First-principles data

HSE06 predicts that orthorhombic zirconium molybdate (+2% [010] uniaxial strain) has a theoretical smallest direct gap of 4.843 eV.

PET-OMAD-S (machine-learned potential) predicts that W2RuAg (space group Cmmm, orthorhombic) (remark: without LO-TO splitting) has a highest zone-center phonon frequency of 239 cm⁻¹.